Calculated properties

Within HSE06-D3(BJ)//r2SCAN+rVV10, the reaction Al* + F* + SiI4(g) → AlI* + SiFI3(g) at a top Al atom (originally bonded to 3 F and 3 O) on fluorinated α-Al2O3(0001), with 10.2 F per nm² (in a rebuilt form of the surface, 1.37 nm² cell) (remark: not checked against measurements; the surface has many rebuilt forms, and lower ones may exist) is found to have a reaction energy of ligand uptake of -0.67 eV.
the aqueous oxidation of the Si-Ge bond of Si(OH)3-Ge(GeH3)3 (a cluster model of SiGe) by HO2⁻ (3 further explicit waters, etchant at 1 mol/L, multistep oxidation) was studied in PBE0-D3(BJ)/SMD//B3LYP-D4 (remark: this method missed its lab check; a structure keeps a stray imaginary mode; ωB97M-V's barriers for Ge and SiGe are far above those from measured etch rates), where its overall free-energy barrier ΔG‡ (25 °C, largest climb from the reactants or any earlier minimum) equals 40.2 kJ/mol and its per-bond log10 TST rate (rate in s⁻¹) for 1 M etchant at T = 25 °C equals 5.8.